Calculated properties

Crystal	System	Method	Remark	Minimum bond distance r_min(N–C) [Å]	Length of the longest nitrogen–carbon bond [Å]	N–Ga bond length [Å]	r(H···A) as hydrogen-bond acceptor from O–H [Å]	Vertical offset Δz from the highest non-H atom of the pre-adsorption surface [Å]
SiO₂(101) (α-cristobalite, single SiOH: 4.9 nm⁻²)	N atom (in C4H11GaN2; bonded to 2 C and Ga; accepting an H bond from O; one of 2 alike) of the adsorbed product of the step O-Ga(NMe2)2* + H → O-Ga(NMe2)(NMeCH2)* + H2 (earlier: Ga(NMe2)3 monomer binds at O-H and loses NMe2 as HNMe2), θ = 0.61 nm⁻²	r2SCAN+rVV10	the product may have lower forms	1.46	1.47	1.87	1.65	1.5